DFT results

non-crystalline HfO2 with an areal fluorine density of 6.7 atoms nm⁻², reaction Ru(dmbd)(CO)3 → Ru(dmbd)(CO)2* + CO (Ru(dmbd)(CO)3 = tricarbonyl(2,3-dimethylbutadiene)ruthenium), surface cell area 1.19 nm², p = 10 Pa by transition-state theory on ωB97M-V//r2SCAN+rVV10 (remark: not checked against measurements; one patch of a glass that a learned potential made; the slab has a lower form) -> Arrhenius activation energy of desorption of the gaseous product (250 °C) 0.40 eV, log10 of the rate constant of desorption of the gaseous product in s⁻¹ (250 °C) 11.9
θ-TaN(0001), with a full layer of NH in the places of the next N, reaction N-H* + Ru(EtCp)2 → N-Ru(EtCp)* + EtCpH (Ru(EtCp)2 = bis(ethylcyclopentadienyl)ruthenium), surface cell area 0.89 nm² by optB88-vdW//r2SCAN+rVV10 (remark: not checked against measurements; its electronic state is in doubt) -> reaction energy (from the separated reactants to the adsorbed products) 0.44 eV, reaction energy (from the separated reactants to the separated products) 1.32 eV, reaction energy (from the separated reactants to the separated products, with the surface annealed) 0.97 eV, desorption energy of the gaseous product 0.89 eV
amorphous SiO2 with 4.1 OH per nm², reaction O-[C3H9Si]* + Ir(MeCp)(chd) → O-Ir(chd)* + [C3H9Si]MeCp (Ir(MeCp)(chd) = (1,3-cyclohexadiene)(methylcyclopentadienyl)iridium) at a full inhibitor layer of (dimethylamino)trimethylsilane (bound by SiMe3(NMe2) + H* → SiC3H9* + C2H7N; 2.8 per nm²), 1.45 nm² cell, gas at 10 Pa by transition-state theory on rev-vdW-DF2//r2SCAN+rVV10 (remark: not checked against measurements; from a constrained structure, not a true saddle; one patch of a glass that a learned potential made; the slab has a lower form; with estimated vibrations) -> log10 of the rate constant of the reaction from the adsorbed state in s⁻¹ (250 °C) -30.0
clean W(110), H2 adsorbed on a full inhibitor layer of 1,3-dimethylimidazol-2-ylidene (bound by IMe → C5H7N2* + ½ H2; 3.4 per nm²), surface cell area 1.48 nm² by r2SCAN+rVV10 (remark: this method missed its lab check on layers' densities and losses) -> molecular adsorption energy (negative if bound) -0.04 eV
Cu2O(100) with 5.6 bridging OH per nm² (a model of copper's native oxide), reaction HfCl4 → HfCl4* (between the inhibitors) at a full inhibitor layer of 3-hexyne (bound by hexyne + H* → C6H11*; 2.8 per nm²), 1.43 nm² cell by optB88-vdW//r2SCAN+rVV10 (remark: not checked against measurements) -> reaction energy (from the separated reactants to the adsorbed products) -1.46 eV
clean Cu(111), bis(ethylcyclopentadienyl)ruthenium adsorbed on a full inhibitor layer of 1,2-ethanedithiol (bound by ethanedithiol → C2H5S2* + ½ H2; 6.1 per nm²), less one molecule per cell,, surface cell area 1.48 nm², p = 10 Pa by transition-state theory on r2SCAN+rVV10 (remark: not checked against measurements; the reference layer relaxed to a lower form; with estimated vibrations) -> log10 of the equilibrium fractional coverage by the intact molecule, ignoring reactions (250 °C) -7.2
clean (100)-oriented TiN surface, reaction [C8H17S]* + Ru(EtCp)2 → EtCp* + [C8H17S]Ru(EtCp) (Ru(EtCp)2 = bis(ethylcyclopentadienyl)ruthenium) at a full inhibitor layer of 1-octanethiol (bound by OctSH → C8H17S* + ½ H2; 5.6 per nm²), surface cell area 1.78 nm² by rev-vdW-DF2//r2SCAN+rVV10 (remark: not checked against measurements; from a constrained structure, not a true saddle; its electronic state is in doubt) -> activation barrier (from the adsorbed state) 13.46 eV
clean Ru(0001), full inhibitor layer of octylphosphonic acid (bound by OctPO3H2 → PC8H18O3* + ½ H2), grafting density 5.7 molecules/nm², 1.57 nm² simulation cell by r2SCAN+rVV10 (remark: some protons have moved) -> mean length of the O-Ru bonds to the surface 2.17 Å, mean Bader charge of a molecule's largest adsorbed fragment -0.60 e, change in the cell's dipole moment from the uninhibited surface (positive if its positive end points outward) 1.97 e Å
clean Pt(111), reaction Hf(NMe2)4 → C8H23HfN4* + H* (by C-H scission; Hf(NMe2)4 = tetrakis(dimethylamido)hafnium) at a full inhibitor layer of butylphosphonic acid (bound by BuPO3H2 → PC4H10O3* + ½ H2; 4.8 per nm²), surface cell area 1.67 nm² by rev-vdW-DF2//r2SCAN+rVV10 (remark: not checked against measurements; from a constrained structure, not a true saddle; its electronic state is in doubt; other bonds change too) -> transition-state energy (relative to the separated reactants) 5.66 eV, activation barrier (from the adsorbed state) 6.68 eV, shift of the transition-state energy by the inhibitor (inhibited less uninhibited surface, each at its best site) 8.42 eV
clean Mo(110), bis(acetylacetonato)dicarbonylruthenium adsorbed, surface cell area 1.54 nm² by r2SCAN+rVV10 (remark: the adsorbed molecule has a nearly broken bond) -> shortest distance from the molecule's C to the surface's Mo 2.09 Å, shortest distance from the molecule's Ru to the surface's Mo 2.60 Å, shortest distance from the molecule's O to the surface's Mo 2.11 Å, elongation of the molecule's most stretched Ru-O bond on adsorption 51 %, net Bader charge of the adsorbed molecule -3.56 e
wurtzite CoO(0001) with 5.7 bridging OH per nm² (a model of cobalt's native oxide), reaction O-H* + Hf(NMe2)4 → O-Hf(NMe2)3* + HNMe2 (Hf(NMe2)4 = tetrakis(dimethylamido)hafnium) at a full inhibitor layer of ethanol (bound by EtOH + OH* → C2H5O* + H2O; 5.7 per nm²), less one molecule per cell,, 1.40 nm² cell by r2SCAN+rVV10 -> reacting H-N distance at the transition state 1.34 Å, reacting Hf-O distance at the transition state 2.13 Å, reacting O-H distance at the transition state 1.23 Å, reacting Hf-N distance at the transition state 2.29 Å
clean (110)-oriented NiAl surface, (cyclopentadienyl)tris(dimethylamido)hafnium adsorbed, surface cell area 0.92 nm², p = 10 Pa by transition-state theory on rev-vdW-DF2//r2SCAN+rVV10 (remark: not checked against measurements; crowded by its periodic images) -> log10 of the equilibrium fractional coverage by the intact molecule, ignoring reactions (250 °C) -8.7
Si(110) covered by a monolayer of hydrogen (one atom bound to each uppermost Si), reaction Si-H* + RuCp2 → Si-Ru(C5H5)* + CpH (RuCp2 = bis(cyclopentadienyl)ruthenium), surface cell area 1.25 nm² by rev-vdW-DF2//r2SCAN+rVV10 (remark: r2SCAN+rVV10 missed its lab check on barriers) -> activation barrier (from the adsorbed state) 2.28 eV, transition-state energy (relative to the separated reactants) 1.87 eV
non-crystalline Si3N4 with 4.3 surface NH2 and 4.3 surface NH per square nanometer, reaction N-H* + HfCl4 → N-HfCl3* + HCl at a full inhibitor layer of octylphosphonic acid (bound by OctPO3H2 + NH2* → PC8H18O3* + NH3; 4.3 per nm²), surface cell area 1.16 nm² by r2SCAN+rVV10 (remark: not checked against measurements; from a constrained structure, not a true saddle; its edge-sharing tetrahedra may be unusually reactive; one patch of a glass that a learned potential made; the slab has a lower form) -> transition-state energy (relative to the separated reactants) 3.25 eV, activation barrier (from the adsorbed state) 3.68 eV, shift of the transition-state energy by the inhibitor (inhibited less uninhibited surface, each at its best site) 4.54 eV
hydroxylated (0001) surface of hexagonal La2O3 with 10.0 OH groups per nm², reaction Ru(tmm)(CO)3 → Ru(tmm)(CO)2* + CO (Ru(tmm)(CO)3 = tricarbonyl(trimethylenemethane)ruthenium) at a full inhibitor layer of butanethiol (bound by BuSH + OH* → C4H9S* + H2O; 5.8 per nm²), less one molecule per cell,, surface cell area 1.20 nm², p = 10 Pa by transition-state theory on r2SCAN+rVV10 (remark: not checked against measurements; from a constrained structure, not a true saddle; the slab has a lower form; the surface has many forms, and lower ones may exist; with estimated vibrations) -> log10 of the prefactor of the reaction from the adsorbed state in s⁻¹ (250 °C) 12.3, log10 of the rate constant of the reaction from the adsorbed state in s⁻¹ (250 °C) -24.7
GaN(0001) with 3/4 ML OH and 1/4 ML H2O on the top-layer Ga atoms, reaction Mo(CO)6 → Mo(CO)5* + CO, surface cell area 1.05 nm², p = 10 Pa by transition-state theory on r2SCAN+rVV10 (remark: not checked against measurements; the polar slab has an unscreened field; the slab has a lower form) -> Arrhenius activation energy of desorption of the gaseous product (250 °C) 0.10 eV, log10 of the prefactor of desorption of the gaseous product in s⁻¹ (250 °C) 13.8, log10 of the rate constant of desorption of the gaseous product in s⁻¹ (250 °C) 12.9